We ran ωB97M-V//r2SCAN+rVV10 on tetrakis(dimethylamido)hafnium adsorbed on a full inhibitor layer of butanethiol (bound by BuSH → C4H9S* + H*; 0.7 per nm²) on dehydrated surface of amorphous SiO2 bearing strained, exposed Si centers and 1.4 free OH groups per square nanometer (supercell area of 1.45 nm²) (remark: not checked against measurements; one patch of a glass that a learned potential made; the slab has a lower form) and found that its E_ads of the molecule (negative = bound) is -2.26 eV.

When the reaction Al(acac)* → Al* + acac* on Al-terminated θ-CuAl2(001) (acac: acetylacetonate) is calculated with rev-vdW-DF2 (remark: this method puts whole depositions too far uphill; the surface itself rearranges), the ΔE_r (each adsorbed species calculated separately) is -0.39 eV.

When the boron-cobalt pair (B_{Si}–Co_{i}) in diamond cubic Si [#227] (charge 0, spin 1, about C3v symmetry, nucleus: Si with 4 Si at 2.35 to 2.37 Å, 4.4 Å from the atom with the most spin, mean of 6 alike) is calculated with DFT-HSE06, the net spin within the atom's Voronoi cell is 0.005 electrons, the N_s↑ − N_s↓ in the atom's PAW sphere is 0.001 electrons and the p-orbital spin population in the atom's PAW sphere is 0.002 electrons.

We ran PBEsol on rescaled r2SCAN geometries on a freestanding 3.01 nm thick membrane with (100) surface orientation, made of W [#229] (19-atomic-layer film with current flowing along [001] at 300 K) (remark: not checked against measurements) and found that its ballistic-limit G/W (chemical potential shift Δμ = -0.2 eV) is 25.9 G₀/nm, its ballistic-limit G/W (chemical potential shift Δμ = -0.1 eV) is 27.4 G₀/nm, its ballistic-limit G/W (chemical potential shift Δμ = +0.1 eV) is 29.0 G₀/nm and its ballistic-limit G/W (chemical potential shift Δμ = +0.2 eV) is 28.9 G₀/nm.

We ran harmonic transition-state theory on r2SCAN+rVV10//rev-vdW-DF2 on the reaction CCHCHCCHCC* → CHCCHCC* + CHC* on Mo(110) (remark: the same calculation in rev-vdW-DF2 missed its lab check on barriers) and found that its log10(k_f/s⁻¹) at 200 °C is 3.9, its log10(k_f/s⁻¹) at 300 °C is 5.5, its log10(k_f/s⁻¹) at 400 °C is 6.6 and its log10 of the backward rate constant in site⁻¹ s⁻¹ at 300 °C and unit coverages is -1.7.

We ran HSE06 on r2SCAN geometries on BN [F-43m] (in shear on (111) along [11-2], other stresses relaxed) (remark: on a coarse k-mesh that may miss the band edges) and found that its band gap at the r2SCAN maximum stress is 1.99 eV.

We ran HSE06 ΔSCF on r2SCAN geometries on the oxygen self-interstitial (O_{i}) in monoclinic Ga2O3 (charge 0, on the O site with 3 Ga at 1.84 to 1.94 Å, atom: O with 1 O at 1.45 Å and 2 Ga at 1.86 to 1.92 Å, bonded to the defect's own O) (remark: such values missed their lab check) and found that its oxygen 1s core-electron binding energy minus its value at the same site in the defect-free lattice is 1.96 eV and its O 1s core-level binding energy shift relative to the average over O sites in the perfect crystal is 1.73 eV.

When an additional O atom in a-Ta4N (mean across simulation boxes, uncorrected for zero-point motion) is calculated with PBEsol on rescaled r2SCAN geometries (remark: not checked against measurements; for H in metallic glasses such barriers are mostly above the measured ones; a learned potential made the glass), the permeation activation energy (per atom, referenced to gas-phase triplet O2) is -2.25 eV.

We ran PBEsol on r2SCAN geometries on Cr on Al's site at the antiphase boundary on (110) in RhAl [Pm-3m] (with a shift of 1/2[1-11], after sliding sideways from the ideal structure) (remark: not checked against measurements) and found that its E_seg at the site nearest the fault plane, negative for binding is 0.059 eV.

We ran HSE06 on r2SCAN geometries on a Ga atom (bonded to 4 O at 1.80 to 1.87 Å) (the 2nd highest in coupling of 3 such) in a-GaZnO (Ga:Zn = 1:2) (pristine structure from quench run 2) (remark: such values missed their lab check; a learned potential made the glass) and found that its quadrupole interaction constant C_Q of the ⁷¹Ga nucleus is -9.8 MHz.

We ran r2SCAN+rVV10 on a 2-atom Mo cluster on bare WC(0001), ending in W (lowest flat-lying form) and found that its shortest intracluster Mo–Mo distance is 2.26 angstrom, its shortest distance to a surface W atom is 2.52 angstrom, its Q_Bader of the cluster is -0.20 e, its μ_spin(cluster), Hirshfeld is 0.0 Bohr magnetons and its adhesion energy relative to the free cluster frozen in its supported geometry (positive = bound) is 7.13 eV.

When HNMe2 adsorbed on aminated monoclinic HfO2(001), with 3.8 bridging NH2 and 3.8 bridging OH per nm² (molecular adsorption, coverage 0.95 nm⁻²) is calculated with r2SCAN+rVV10 (remark: the surface is metastable, as it has a lower form), the deformation energy of the substrate is 0.31 eV, the distortion energy of the adsorbate, E_dist,ads is 0.06 eV, the interaction energy of the deformed adsorbate and surface is -1.26 eV and the dispersion component of the adsorption energy from the nonlocal correlation functional is -0.34 eV.

We ran r2SCAN on r2SCAN+rVV10 geometries on an O atom (in O2; bonded to O, and to Ir of the surface) of reacted O3 (split into O2 (on Ir) and O (on Ir)) on pristine Ir(111) (surface coverage 0.98 nm⁻²) (remark: other products may be lower) and found that its Q_Bader of O (ground state) is -0.37 e, its Bader charge of O with the core hole (hole charge included) is -0.30 e and its change in adsorbate Bader electron population from the ground state to the core-hole state (overestimates electron transfer) is 0.85.

We ran DFT-HSE06 on Tc replacing Ga in InGaZnO4 [P2/m] (Ga and Zn ordered in rows, charge +3, spin 1/2, about Cs symmetry, nucleus: In with 6 O at 2.11 to 2.37 Å, 3.7 Å from the atom with the most spin, mean of 2 alike) (remark: the isotropic part lacks core polarization) and found that its isotropic part of the ¹¹⁵In hyperfine interaction is 6.07 MHz and its axial component of the ¹¹⁵In hyperfine tensor, (A∥ − a_iso)/2 is 1.01 MHz.

When an O atom (bonded to 2 In and 2 Ga; 3.80 Å from the defect) at an O vacancy holding two H (charge +2; as one H on metal and a hydroxyl; the missing O was bonded to 1 In and 3 Zn; nearest metals In at 2.0 Å, Zn at 2.1 Å, Zn at 2.3 Å, Zn at 2.8 Å and Zn at 3.1 Å) in amorphous In-Ga-Zn oxide (In:Ga:Zn = 3:1:1) is calculated with DFT-r2SCAN (remark: not checked against measurements; a learned potential made the glass; without the cell's charged background, about 0.2 eV higher per unit of positive charge; with the core hole its sign may differ), the initial-state O 1s core-level binding energy shift relative to the O average in the defect-free film is 0.52 eV and the initial-state oxygen 1s core-electron binding energy minus that of the same atom without the defect is -0.12 eV.

We ran DFT-PBEsol on lithium diffusing interstitially in B4 ZnO (path: the lowest for long-range travel along one line, charge +1) (remark: not checked against measurements) and found that its migration energy barrier is 0.60 eV.

When the dissociation of CH3OH* into CH2OH* and H* on N-terminated ε-TaN(10-11) is calculated with r2SCAN+rVV10//rev-vdW-DF2 (remark: not checked against measurements), the ΔE_r (each adsorbed species calculated separately) is -0.71 eV.

We ran transition-state theory on optB88-vdW//r2SCAN+rVV10 on the reaction OH* + Hacac → acac* + H2O (Hacac = acetylacetone (enol)) on hydroxylated monoclinic ZrO2(-111), with 4.5 bridging OH per nm² (1.33 nm² cell, gas at 10 Pa) (remark: r2SCAN+rVV10 missed its lab check on sticking probabilities; an upper limit; no saddle was found; with estimated vibrations) and found that its log10 of the net rate per site in s⁻¹ at 150 °C, for this reaction in the absence of competing ones is 4.4, its log10 of the net rate per site in s⁻¹ at 250 °C, for this reaction in the absence of competing ones is 4.4, its log10 of the net rate per site in s⁻¹ at 350 °C, for this reaction in the absence of competing ones is 4.3 and its log10 of the net rate per site in s⁻¹ at 450 °C, for this reaction in the absence of competing ones is 4.2.

We ran CCSD(T)//ωB97X-D3(BJ) on the gas-phase dissociative ionization e⁻ + SbH2(OMe) → SbH2⁺ + OCH3 + 2 e⁻ (remark: not checked against measurements) and found that its thermodynamic threshold energy at 0 K is 11.39 eV.

We ran DD-RSH-CAM on W on Ta's site in ferroelectric LiTaO3 [R3c] (remark: this charge state isn't settled) and found that its W–O nearest-neighbour bond length for charge +1 is 1.82 angstrom, its W off-site displacement, q = +1 is 0.01 angstrom, its W–O nearest-neighbour bond length for charge 0 is 1.82 angstrom, its W off-site displacement, q = 0 is 0.05 angstrom, its W–O nearest-neighbour bond length for charge -1 is 1.96 angstrom and its W off-site displacement, q = -1 is 0.07 angstrom.

When P on N's site in wurtzite GaN [P63mc] (net spin 1 μB at charge +1 and 0 μB at charge 0) is calculated with DFT-r2SCAN (remark: one charge would lose its carrier to a band; depends on the cell's size; such energies were too low in their lab check), the vertical emission energy for radiative electron capture at charge state +1 is 2.23 eV and the vertical photoionization energy for hole emission from charge state +1 is 0.14 eV.

When a Si dangling bond (backed by two Ge and one O) near the interface of HfO2/SiO2 on Si0.75Ge0.25(001) strained to Si (0.4 Å into the Si0.75Ge0.25 from interface 4, the lower (001) face of Si0.75Ge0.25 against SiO2, total charge 0, reaction: Si• + HCl → Si-Cl + H) is calculated with r2SCAN + transition-state theory with a kT/h prefactor (remark: one path at one site in one model; the released atom ends up bonded, not free; not checked against measurements), the log10 of the forward rate constant (s⁻¹) from the ZPE-corrected barrier at 125 °C is 3.7 and the log10 of the forward rate constant (s⁻¹) from the ZPE-corrected barrier at 400 °C is 7.7.

When D022 Al3Ti [I4/mmm] is calculated with RPBE, the (V − V_rev-vdW-DF2)/V_rev-vdW-DF2 for the relaxed structures is 2.9 %.

When Sc on Ga's site at the coherent twin boundary on (111) in GaAs [F-43m] (a rotation twin, charge 0) is calculated with PBEsol on rescaled r2SCAN geometries (VASP) (remark: not checked against measurements), the E_seg at the site nearest the fault plane, negative for binding is -0.062 eV and the minimum segregation energy among sites near the fault, negative if attractive is -0.060 eV.